Computed values

Q: What does RPBE//r2SCAN+rVV10 give for the etch step (*Si)2(*SiCl)GeCl + Cl(g) → Ge-Cl-Si, with the radical bridging the two atoms whose bond has parted (Cl• breaking the Ge-Si dimer bond, from the Ge side; Ge in place of the reacting Si atom) on Si(100)-(2×1), with one Cl on each dimer atom (1.18 nm² cell) (remark: not checked against measurements; its electronic state is in doubt; other bonds change too; without the halogen atom's spin-orbit coupling)?
A: The ΔE<sub>rxn</sub> (separated reactants → product) is -0.59 eV.

Task: estimate the CCSD(T)//PBE0-D3(BJ) result for the gas-phase reaction Si(NMe2)3(NEt2) → Si(NMe2)3 + NEt2 (remark: not checked against measurements).
Answer: bond dissociation energy at 298 K (as an enthalpy) 414.2 kJ/mol

Task: estimate the DD-RSH-CAM result for the cobalt interstitial (Co<sub>i</sub>) in beta-molybdenum disilicide (No. 180) (remark: a lower state may be missing; this method missed its lab check).
Answer: most positive thermodynamically stable charge state 0.00 e and lowest thermodynamically stable charge state -1 e

Task: estimate the rev-vdW-DF2 result for SiH3CH3 adsorbed on Si-terminated IrSi(011) (axes b < a < c) precovered with 3.2 (Cp) per nm² (A = 1.57 nm²) (remark: this method missed its lab check on clean surfaces; it may split as it lands; the clean surface's cell may differ in width).
Answer: adsorption energy relative to that on the clean surface (positive = destabilized) 0.08 eV

Task: estimate the B2GP-PLYP-D3(BJ)//ωB97X-D3(BJ) result for the gas-phase dissociative electron attachment e⁻ + In(OMe) → In + OCH3⁻ (remark: not checked against measurements).
Answer: 0 K thermochemical limit for the reaction 1.98 eV

Task: estimate the transition-state theory on optB88-vdW//r2SCAN+rVV10 result for the reaction MoCl5 → MoCl4* + Cl* at a full inhibitor layer of 1-hexyne (bound by BuCCH → C6H9* + ½ H2; 5.6 per nm²) on clean TiN (100) facet (1.78 nm² supercell, gas pressure 10 Pa) (remark: not checked against measurements; from a constrained structure, not a true saddle; the adsorbed precursor is ionized, so this holds only at about one per cell; the inhibitors move aside, over an unknown barrier; the rate leaves out the wait in a deeper state, so may be far too fast; the top may be a constrained point on the way into the layer; with estimated vibrations).
Answer: Arrhenius activation energy of the surface reaction starting from the adsorbed state at 400 °C 1.16 eV and log10[k(400 °C)/s⁻¹] for the adsorbed precursor state reacting 3.5

Task: estimate the HSE06 result for interstitial-type Si defect near the boundary of a SiO<sub>2</sub> layer on Si<sub>3</sub>N<sub>4</sub> (6.6 Å into the amorphous Si3N4 from interface 2, bonded to 4 N at charge +4, bonded to 1 H + 2 N + 1 Si at charge -2, Fermi level at the VBM of amorphous Si3N4, against Si) (remark: one site in one model; probably a metastable form; the defect moves or rebonds away from this site; not checked against measurements).
Answer: E<sub>form</sub>(q = +1) -1.35 eV

Q: What does RPBE//rev-vdW-DF2 give for the reaction Ni(cyclo[CCHCHCHCH])(Cp)* → Ni(Cp)* + cyclo[CCHCHCHCH]* on Al/Ni-terminated NiAl(110) (remark: the saddle has no imaginary mode on a rigid slab)?
A: The barrier height from the adsorbed reactant to the transition state is 0.33 eV.

Q: What does r2SCAN+rVV10 on rescaled rev-vdW-DF2 geometries give for O_Al in the topmost plane of θ-CuAl<sub>2</sub>(001) (Al termination) (O shifts off the site during geometry optimization) (remark: the same calculation in rev-vdW-DF2 missed its lab check on pure metals; metastable, as the impurity lies lower away from the site)?
A: The substitution energy of O for Al (O referenced to gas-phase H<sub>2</sub>O minus H<sub>2</sub>, Al to solid Al) is -0.85 eV and the segregation energy relative to the equivalent site 4.7 Å below the surface (negative if this site is favored) is -0.28 eV.

Task: estimate the transition-state theory on HSE06-D3(BJ)//r2SCAN+rVV10 (no better than guessing on published processes) result for the initial uptake of tricarbonyl(trimethylenemethane)ruthenium after the inhibitor (dimethylamino)trimethylsilane (100 Pa; a full layer wherever it stays) on model W native-oxide surface (amorphous WO<sub>3</sub>, 4.1 OH sites/nm²) with respect to amorphous SiO<sub>2</sub> (4.1 OH sites/nm²) (precursor supplied at 10 Pa) (remark: r2SCAN+rVV10 missed its lab check on sticking probabilities; first steps on ideal surfaces, not a film's selectivity; one patch of a glass that a learned potential made; the limits are for a further step that takes 1 s or no time; the reference surface relaxed to a lower form; the slab has a lower form; this approach missed its lab check on selectivity; uptake on SiO2 is rough; uptake on oxidised W is rough).
Answer: lower end of the estimated range of log10 of the oxidised W versus SiO<sub>2</sub> uptake-rate ratio at 150 °C -12.8, lower end of the estimated range of log10 of the oxidised W versus SiO<sub>2</sub> uptake-rate ratio at 250 °C -12.7, upper limit of log10 of the uptake rate on oxidized W over that on SiO<sub>2</sub> at 150 °C 3.1 and upper limit of log10 of the uptake rate on oxidized W over that on SiO<sub>2</sub> at 250 °C 3.4

Q: What does rev-vdW-DF2 give for Si<sub>2</sub>Cl<sub>6</sub>* on CoSi<sub>2</sub>(111) (Si-terminated) with 2.7 Co per nm² pre-adsorbed (A = 1.12 nm²) (remark: this method missed its lab check on clean surfaces; it binds differently on the clean surface)?
A: The adsorption energy relative to that on the clean surface (positive = destabilized) is -0.60 eV.

Task: estimate the r2SCAN ΔSCF on r2SCAN+rVV10 geometries result for a surface Al atom (bonded to 3 O, and to Ru of the adsorbate; 0.5 Å above the adsorbate-free surface's top heavy atom) beside intact adsorbed RuCp2 on bare, unpassivated (0001) surface of the α polymorph of Al<sub>2</sub>O<sub>3</sub> (0.73 nm⁻² coverage) (remark: its lab check passed, but had no case like this; its calibration, in a metal, may not carry over).
Answer: aluminum 2p3/2 ionisation energy referred to the adsorbate-free surface's vacuum level after calibration against a single measured line 78.23 eV